Computed values

[rev-vdW-DF2] reaction NH3* + O* → NH2* + OH* on Ir(111) precovered with 6.8 CN per nm², 1.03 nm² cell (remark: the layer rearranges into a higher form than its reference, and a lower one may exist; the search may have missed a lower arrangement of the layer): N–H distance in the transition state, breaking bond = 2.19 Å, forming H-O bond distance at the TS = 0.99 Å, imaginary frequency of the transition state (magnitude, rigid slab) = 288 cm^-1, Q_ads^TS (Bader, net) = -0.31 e, zero-point energy contribution to the forward activation barrier = -0.12 eV